Simulation summary

monoclinic lithium propanoate (C3H5LiO2) [P21/c] / r2SCAN+rVV10 / mdh* 17 m0 / NV (300 K) 1.8e+21 cm^-3 / energy separation between the two highest valence bands 0.00 eV
monoclinic gallium sesquitelluride (Ga2Te3) [C2/m] / r2SCAN+rVV10 / mdh* 2.4 m0 / NV (300 K) 9.4e+19 cm^-3 / energy separation between the two highest valence bands 0.00 eV
monoclinic C12H14O4Zn [Cc] / r2SCAN+rVV10 / mdh* 10 m0 / NV (300 K) 8.5e+20 cm^-3 / energy separation between the two highest valence bands 0.00 eV
triclinic InNaGe2Cl8 [P-1] / r2SCAN+rVV10 / mdh* 3.7 m0 / NV (300 K) 1.8e+20 cm^-3 / energy separation between the two highest valence bands 0.07 eV
beta-titanium phosphate dihydrogen phosphate / r2SCAN+rVV10 / mdh* 7.9 m0 / NV (300 K) 5.5e+20 cm^-3 / energy separation between the two highest valence bands 0.00 eV
monoclinic InCdBr2F [P21/m] / r2SCAN+rVV10 / mdh* 2.8 m0 / NV (300 K) 1.2e+20 cm^-3 / energy separation between the two highest valence bands 0.00 eV
LiTiBr4 [P2/m] / r2SCAN+U+rVV10 / mdh* 10 m0 / NV (300 K) 7.9e+20 cm^-3 / ΔE to next VB (same spin) 0.73 eV
SnH2F4 [Cc] / r2SCAN+rVV10 / mdh* 6.7 m0 / NV (300 K) 4.3e+20 cm^-3 / energy separation between the two highest valence bands 0.30 eV
triclinic Ca2Al(OH)6Br·2H2O [P-1] / r2SCAN+rVV10 / mdh* 12 m0 / NV (300 K) 9.9e+20 cm^-3 / energy separation between the two highest valence bands 0.00 eV
monoclinic ruthenium diselenide (RuSe2) [P21/m] / r2SCAN+rVV10 / mdh* 1.7 m0 / NV (300 K) 5.4e+19 cm^-3 / energy separation between the two highest valence bands 0.70 eV
TiSn6F16 [C2/c] / r2SCAN+rVV10 / mdh* 5.4 m0 / NV (300 K) 3.2e+20 cm^-3 / energy separation between the two highest valence bands 0.00 eV
monoclinic Zr2Se3S3 [Pm] / r2SCAN+rVV10 / mdh* 1.2 m0 / NV (300 K) 3.1e+19 cm^-3 / energy separation between the two highest valence bands 0.21 eV